DFT results

tetragonal AgO (space group No. 131) by HSE06 hybrid DFT => total magnetic moment per atom 0.00 μB per atom